{"compound": "TiPd₂Ag(100) surface", "space_group": "Pmmn, no. 59", "system": "4.6 Å film", "method": "PBE", "computed band gap E_g [eV]": 0.00}
{"compound": "tin monocarbide", "space_group": "P6₃mc, no. 186", "system": "C-site N (N_C) (site 2 of 3), 1 in 18", "method": "r²SCAN+D3(BJ)", "remark": "doubtful: the moment doesn't fit the electron count, so bands are partly filled on this k-mesh", "net spin magnetisation per cell [μ_B]": 0.500, "highest spin moment of any atom [μ_B]": 0.049}
{"compound": "Ti3Pb", "space_group": "P63/mmc", "system": "Mg substituting for Pb, under +1.2% of biaxial strain in the (0001) plane, 25% Mg", "method": "PBEsol", "cell parameter a [Å]": 5.974, "unit cell dimension c [Å]": 4.693, "average nearest-neighbor distance at the 12-coordinate dopant site [Å]": 2.957, "volume change per atom [%]": -0.238}
{"compound": "ordered Sn₀.₂₅Si₀.₇₅", "space_group": "Pmma, no. 51", "method": "LDA", "formation energy [eV atom⁻¹]": 0.11}
{"compound": "CrAsBr", "space_group": "P3m1", "system": "sheet, 2 layers", "method": "rev-vdW-DF2", "highest spin moment of any atom [μ_B]": 2.450}
{"compound": "LuNiZnIn(110) surface", "space_group": "F4̄3m, no. 216", "system": "9.1 Å film", "method": "PET-OMat-S (machine-learned potential)", "specific surface energy [J m⁻²]": 0.95}
{"compound": "NbNiAl₂(100) surface", "space_group": "I4̄m2, no. 119", "system": "5.7 Å film", "method": "PBE", "work function φ [eV]": 4.21}
{"compound": "NiRuSi₄", "space_group": "P4/mmm, no. 123", "method": "PBE", "atomic volume [Å³ per atom]": 14.3}